DFT results

DFT (LDA) predicts that CdSiN<sub>2</sub> (space group R3m, #160) has a volume of 11.7 Å^3/atom.